First-principles data

Compound & Space group & Case & Method & Remark & Result \\
\hline
bixbyite indium oxide & - & Na on the In site (Na$_{In}$), charge state 0, C2 symmetry & HSE06 at r2SCAN's lattice & - & mean Na–O distance (defect Na to 6 O neighbours) 2.261 Å; length of the defect's O-O bond 1.472 Å \\
ReCl$_{5}$ + HCOOH → Re(HCOO)Cl$_{4}$ + HCl (gas-phase protonolysis) & - & - & collision-limit rate theory on ωB97M-V//ωB97X-D3(BJ) & this method missed its lab check on rates; no saddle was found, and the real rate may be far lower; strong spin-orbit coupling is left out & upper limit to log₁₀ k at 100 °C (high-pressure limit, k in cm³ molecule⁻¹ s⁻¹) -10.0; upper limit to log₁₀ k at 200 °C (high-pressure limit, k in cm³ molecule⁻¹ s⁻¹) -10.1; upper limit to log₁₀ k at 300 °C (high-pressure limit, k in cm³ molecule⁻¹ s⁻¹) -10.2; upper limit to log₁₀ k at 400 °C (high-pressure limit, k in cm³ molecule⁻¹ s⁻¹) -10.2 \\
Zn4SeS3 & P-43m & C on Se's site, an ordered alloy & HSE06 hybrid DFT & - & PL FWHM (300 K, hole capture, initial charge -2) 0.43 eV \\
hydroxylated α-Al2O3(0001), with 15.3 bridging OH per nm² & - & band of the Al-O stretch of OH bonded to two Al (the higher in wavenumber of 2 such; 3 modes per cell) at the reacting site after the step O-H* + Hf(MeCp)2Me(OMe) → O-Hf(MeCp)2(OMe)* + CH4, 1.4 nm² cell & DFT (PBEsol) & the product may have lower forms & average length of the stretching bonds 1.799 Å \\